Simulation summary

Crystal, Space group, Method, Remark, me* [m_0]
CsScF4, I-4m2, RPBE, doubtful: it relaxed to a cell whose proportions differ from the given one's by over 8%, 0.73